{"compound": "Rb2TlTb3S6 (rubidium thallium terbium sulfide)", "space_group": "#12", "system": "0.5 GPa", "method": "r2SCAN meta-GGA", "magnetic moment per atom [μB/atom]": 1.5}